{"formula": "LaMg4Cu intermetallic", "sg": "P-62m, #189", "case": "r2SCAN structure", "xc": "PBEsol + Boltzmann transport with a constant mean free path", "remark": "the same calculation in r2SCAN missed its lab check; so anisotropic that a polycrystal's value can lie far from the mean", "ordinary Hall effect (OHE) coefficient in a weak a-axis magnetic field at 295 K (negative for electrons) [×10⁻¹⁰ m³/C]": 1.10, "initial slope dρ_H/dB of the ordinary Hall resistivity at 295 K for B ∥ c (negative if electron-like) [×10⁻¹⁰ m³/C]": 8.86, "low-field ordinary Hall constant at 295 K, averaged over field directions (positive if hole-like) [×10⁻¹⁰ m³/C]": 3.69}
{"formula": "AlMe2Cl adsorbed on bare monoclinic WO3(001)", "case": "coverage 0.92 per nm², intact", "xc": "ωB97M-V//r2SCAN+rVV10", "remark": "not checked against measurements; at best metastable, as a reacted form is lower in r2SCAN+rVV10", "adsorption energy relative to half a free dimethylaluminum chloride molecule, [AlMe2Cl]2 [eV]": -0.97}
{"formula": "(Al, V):ZrO2, antipolar orthorhombic Pbca, Al/(all cations) = 9.38%, V/(all cations) = 9.38%", "case": "stress-free, one quasi-random Zr26Al3V3O64 cell", "xc": "r2SCAN+rVV10", "V/N_cation [Å3]": 32.88}
{"formula": "underdense amorphous InGaZnO4 of density 5.24 g/cm³", "case": "Zn atom (neighbours O at 1.92, 1.95 and 2.01 Å; H at 1.79 Å; nearest metal Zn at 2.80 Å; 1.79 Å from the defect) at an O vacancy holding one H (charge +1; as H on metal; the missing O was bonded to 1 In, 1 Ga and 1 Zn; nearest metals Zn at 1.8 Å, In at 2.0 Å, Ga at 2.8 Å, Zn at 3.0 Å and Zn at 3.3 Å)", "xc": "r2SCAN meta-GGA", "remark": "such values missed their lab check; a learned potential made the glass; the structure isn't a minimum in HSE06", "QCC C_Q for Zn-67 [MHz]": 17.1, "electric field gradient asymmetry parameter": 0.57}
{"formula": "amorphous In-Ga-Zn oxide (In:Ga:Zn = 4:2:3)", "case": "Zn atom (bonded to 4 O; 3.64 Å from the defect) at an O vacancy (charge 0; the missing O was bonded to 2 In and 2 Ga; nearest metals Ga at 1.5 Å, Ga at 1.9 Å, In at 2.4 Å, In at 2.5 Å and Zn at 3.5 Å)", "xc": "r2SCAN meta-GGA", "remark": "not checked against measurements; a learned potential made the glass; it may ionize in a larger cell; with the core hole its sign may differ", "initial-state Zn 1s core-level shift (CLS) from the mean Zn binding energy in the defect-free film [eV]": 0.28, "defect-induced initial-state shift in the Zn 1s binding energy of the same atom [eV]": -0.07}
{"formula": "the gas-phase ligand exchange MoO2Br2 + Zn(C2H5)2 → MoO2(C2H5)Br + Zn(C2H5)Br", "xc": "transition-state theory with Eckart tunneling on r2SCAN-D4//ωB97X-D3(BJ)", "remark": "not checked against measurements", "log10(k∞/cm³ molecule⁻¹ s⁻¹) at 100 °C": -16.2, "log10(k∞/cm³ molecule⁻¹ s⁻¹) at 200 °C": -16.2, "log10(k∞/cm³ molecule⁻¹ s⁻¹) at 300 °C": -16.2, "log10(k∞/cm³ molecule⁻¹ s⁻¹) at 400 °C": -16.1}
{"formula": "two-atom system of uncharged Rb and I in free space", "case": "lowest electronic state found, head-on collision, by centre-of-mass energy", "xc": "scalar-relativistic LDA", "remark": "not checked against measurements", "distance of closest approach at 1000 eV [Å]": 0.697, "distance of closest approach at 3000 eV [Å]": 0.489}
{"formula": "substitutional N on the O site in amorphous Ga-Zn-O (Ga:Zn = 2:1)", "case": "at an O site originally bonded to Ga at 1.84 Å, Ga at 1.86 Å, Ga at 1.87 Å, Fermi level at the conduction band minimum, against ½N2 and ½O2", "xc": "HISS", "remark": "a learned potential made the glass; not checked against measurements, and a related check on crystals missed; one site in one model", "E_f (q = +1) [eV]": 6.84, "E_f (q = -1) [eV]": 2.68}
{"formula": "AlH2(N(CH3)2) adsorption on Al/Ir-terminated IrAl(110)", "xc": "detailed balance with unit sticking on optB88-vdW//rev-vdW-DF2", "remark": "the same calculation in rev-vdW-DF2 missed its lab check on binding energies; a bond is so stretched that an adsorbate may be little more than its pieces", "log10 of the rate constant for desorption in s⁻¹ at 200 °C": -19.4, "log10 of the rate constant for desorption in s⁻¹ at 300 °C": -13.2, "log10 of the rate constant for desorption in s⁻¹ at 400 °C": -8.8}
{"formula": "amorphous oxide with a metal composition of In:Ga:Zn = 3:1:1", "case": "In atom (bonded to 6 O; 2.54 Å from the defect) at interstitial H (charge +1; as a hydroxyl; nearest metals In at 2.5 Å, In at 2.8 Å, In at 2.9 Å, In at 3.1 Å and In at 3.1 Å)", "xc": "LAK on r2SCAN geometries", "remark": "such values missed their lab check, which had only other elements; a learned potential made the glass", "¹¹⁵In quadrupolar coupling constant C_Q [MHz]": 193}
{"formula": "Si-terminated PtSi(011) slab with one Ga atom substituted for Si in its uppermost atomic plane", "case": "axes b < a < c", "xc": "rev-vdW-DF2", "remark": "this method missed its lab check on pure metals", "Ga-on-Si defect formation energy E_f (chemical potentials: gas-phase GaH3 − 3/2 H2 for Ga, elemental solid for Si) [eV]": -1.82, "ΔE_seg (this site minus the equivalent site at 5.1 Å depth) [eV]": -0.11}
{"formula": "tungsten silicide WSi2", "sg": "I4/mmm, #139", "case": "Mg_i", "xc": "r2SCAN meta-GGA", "remark": "not checked against measurements; may not be converged with the cell's size; it pushes an atom of Si off its site", "solution energy of Mg relative to bulk Mg [eV]": 6.70}
{"formula": "amorphous Si3N4 with 4.3×10¹⁴ cm⁻² NH2 and 4.3×10¹⁴ cm⁻² NH", "case": "reaction N-H* + Ru(cymene)(chd) → N-Ru(cymene)(chd·H)* (Ru(cymene)(chd) = (1,3-cyclohexadiene)(p-cymene)ruthenium) at a full inhibitor layer of acetylacetone (enol) (bound by Hacac + NH2* → C5H7O2* + NH3; 3.4 per nm²), less one molecule per cell,, 1.16 nm² cell", "xc": "rev-vdW-DF2//r2SCAN+rVV10", "remark": "not checked against measurements; a higher saddle may lie on the way; a spectator ligand has slipped on or left its metal; crowded by its periodic images; from a constrained structure, not a true saddle; its edge-sharing tetrahedra may be unusually reactive; one patch of a glass that a learned potential made; the slab has a lower form", "activation barrier from the adsorbed state [eV]": 4.87}
{"formula": "reaction [Pd(H2O)4]²⁺ + C3H2O4²⁻ ⇌ [Pd(C3H2O4)(H2O)2] + 2 H2O in aqueous solution", "case": "ligand, in any protonation state: malonate", "xc": "ωB97M-V/SMD//B3LYP-D4 with 12 explicit outer waters", "remark": "this method missed its lab check; the method's mean absolute error on like measurements is 1.8 log units; a structure keeps a stray imaginary mode", "log stability constant (log₁₀ K) at 25 °C": 9.6, "standard molar Gibbs energy of reaction at 25 °C [kJ mol⁻¹]": -54.8}
{"formula": "monoclinic HfO2 (P21/c) with 3.12% of its metal sites occupied by Si and 3.12% of its O sites empty, the vacancies being uncompensated", "case": "stress-free, one quasi-random Hf31SiO62 cell", "xc": "HSE06 on r2SCAN+rVV10 geometries", "remark": "not checked against measurements", "calculated E_gap (counting any defect levels) [eV]": 2.11}
{"formula": "the aqueous cleavage of the Si-N bond of Si(OH)3-NH2 (a cluster model of silicon nitride) by NH2O⁻", "case": "3 further explicit waters, etchant at 1 mol/L, associative path", "xc": "PBE0-D3(BJ)/SMD//B3LYP-D4", "remark": "this method missed its lab check", "ΔG(INT3, adduct) vs. separated reactants at 25 °C [kJ mol⁻¹]": -10.1, "relative Gibbs energy of TS4 (Si-N bond breaking, 25 °C, separated reactants set to zero) [kJ mol⁻¹]": -3.9, "ΔG(separated reactants → product complex) at 25 °C [kJ mol⁻¹]": -49.7}
{"formula": "cyclo[C(CHCH)CHCHCHCHCH]* + O* → cyclo[C(CHCH)CCHCHCHCH]* + OH* on Mo(321)", "xc": "harmonic transition-state theory on r2SCAN+rVV10//rev-vdW-DF2", "remark": "the same calculation in rev-vdW-DF2 missed its lab check on barriers; the barrier may be too low, as DFT didn't follow the whole path", "log10 of the reverse rate coefficient in s⁻¹ per surface site at 300 °C, for unit coverages of the reacting species": 6.0}
{"formula": "aqueous complexation reaction [Ga(H2O)6]3+ + C2H4N4 = [Ga(C2H4N4)(H2O)5]3+ + H2O", "case": "ligand, in any protonation state: 3-amino-1,2,4-triazole", "xc": "ωB97M-V/SMD//B3LYP-D4 with no outer waters", "remark": "this method missed its lab check; the method's mean absolute error on like measurements is 8.1 log units", "log stability constant (log₁₀ K) at 25 °C": 3.5, "standard molar Gibbs energy of reaction at 25 °C [kJ mol⁻¹]": -20.2}
{"formula": "dissociative electron ionisation of an isolated InFI2 molecule into InI2⁺, atomic fluorine and 2 outgoing electrons", "xc": "ωB97M-V//ωB97X-D3(BJ)", "remark": "not checked against measurements", "Eth (thermochemical, 0 K) [eV]": 11.86}
{"formula": "gaseous AlH(NMe3)", "case": "name: hydrido(trimethylamine)aluminium", "xc": "PBE0-D3(BJ)//ωB97X-D3(BJ)", "remark": "not checked against measurements; more diffuse functions might bind the anion more; the ion is at best metastable; a dipole-bound anion wouldn't show in this basis", "EA_ad (anion is a loosely bound fragment complex) [eV]": -0.27}
{"formula": "first intermediate in the aqueous cleavage of the Si-O bond of Si(OSi(OH)3)2F-OSi(OH)3 (a cluster model of SiO2) by water (helped by H3PO4)", "case": "3 further explicit waters, etchant at 1 mol/L, associative path; at this point: adduct", "xc": "ωB97M-V/SMD//B3LYP-D4", "Wiberg bond order (WBO) of the silicon–oxygen bond to the leaving group": 0.69, "IAO net charge q(Si) of the central atom [e]": 1.96, "IAO charge on the leaving O [e]": -1.02}
{"formula": "bare AlN(10-10)", "case": "surface N atom (bonded to H and 3 Al; level with the adsorbate-free surface's top heavy atom) beside reacted HCl (split into Cl (on Al) and H (on N)), coverage 1.08 per nm²", "xc": "PBEsol ΔSCF on r2SCAN+rVV10 geometries", "remark": "its lab check passed, but had no case like this; other products may be lower", "N 1s BE (vs. E_vac of the adsorbate-free surface, one-point calibration to experiment) [eV]": 402.40, "N 1s binding energy shift relative to the substrate peak [eV]": 1.04}
{"formula": "loss of one Cl atom from adsorbed SiH2Cl2 to the Rh(211) surface, leaving SiH2Cl* and Cl*", "xc": "harmonic transition-state theory on rev-vdW-DF2", "remark": "this method missed its lab check on barriers; a bond is so stretched that an adsorbate may be little more than its pieces; it probably has a faster way to split; the saddle is mainly another motion than the bond's breaking; further bonds break past the saddle", "log10 of the reverse rate coefficient in s⁻¹ per surface site at 300 °C, for unit coverages of the reacting species": -7.5}
{"formula": "F2 adsorbed on Ir(111), with a quarter layer of O in fcc hollows (2×2)", "case": "coverage 0.98 per nm², reacted: split into 2 × F (on Ir), 1 F-F bond opened", "xc": "r2SCAN+rVV10", "shortest bond from adsorbate F to surface Ir [Å]": 1.94}
{"formula": "dissociative attachment process e + CF2Cl2 → F⁻ + CFCl2 in the gas phase", "xc": "ωB97M-V//ωB97X-D3(BJ)", "remark": "not checked against measurements", "Eth (thermochemical, 0 K) [eV]": 1.61}
{"formula": "bare W(110)", "case": "reaction C2H5O* + H2 → EtOH + H* at a full inhibitor layer of ethanol (bound by EtOH → C2H5O* + ½ H2; 6.7 per nm²), 1.48 nm² cell", "xc": "r2SCAN+rVV10", "remark": "this method missed its lab check on layers' densities and losses", "reaction energy from the separated reactants to the adsorbed products [eV]": 0.06, "reaction energy from the separated reactants to the separated products [eV]": 0.49, "reaction energy from the separated reactants to the separated products, with the surface annealed [eV]": 0.35, "desorption energy of the gaseous by-product [eV]": 0.43}
{"formula": "dissociative attachment process e + MoOBr → Br⁻ + MoO in the gas phase", "xc": "PBE0-D3(BJ)//ωB97X-D3(BJ)", "remark": "not checked against measurements", "Eth (thermochemical, 0 K) [eV]": 0.80}
{"formula": "the gas-phase reaction CHCNH2 → CHCNH + H", "xc": "CCSD(T)//PBE0-D3(BJ)", "ΔH_rxn at 298 K [kJ mol⁻¹]": 361.8}
{"formula": "amorphous HfO2 surface with an OH density of 6.7 nm⁻²", "case": "reaction O-H* + WF6 → O-WF5* + HF, 1.19 nm² cell", "xc": "rev-vdW-DF2//r2SCAN+rVV10", "remark": "not checked against measurements; one patch of a glass that a learned potential made", "reaction energy from the separated reactants to the adsorbed products [eV]": -1.44, "reaction energy from the separated reactants to the separated products [eV]": -0.78, "desorption energy of the gaseous by-product [eV]": 0.65}
{"formula": "gas-phase dissociation AlH(iBu)⁻ → Al(iBu) + H⁻", "xc": "ωB97M-V//ωB97X-D3(BJ)", "remark": "not checked against measurements", "dissociation energy at 0 K [eV]": 2.24}
{"formula": "dimerized Si(100)-(2×1) with one terminal Si-F bond per dimer atom", "case": "etch step (*Si)2(*SiF)Si• + CF3I(g) → (*Si)2(*SiF)SiI + CF3(g) (the dangling bond taking I from CF3I), 1.18 nm² cell", "xc": "HSE06-D3(BJ)//r2SCAN+rVV10", "remark": "this method missed its lab check on barriers; no saddle was found; semilocal DFT tends to lower or remove radicals' barriers", "overall activation barrier including desorption (largest uphill energy difference from any state to a later one) [eV]": 0.10}
{"formula": "interstitial O in amorphous In-Ga oxide (In:Ga = 1:2)", "case": "at a site where it rests at charge 0 as a peroxide ion, with O bonded to Ga at 1.97 Å, Ga at 1.99 Å, and O bonded to Ga at 2.13 Å, In at 2.23 Å", "xc": "HSE06 (relaxed in HSE06)", "remark": "a learned potential made the glass; not checked against measurements, and a related check on crystals missed; one site in one model", "effective correlation energy U_eff [eV]": -1.04}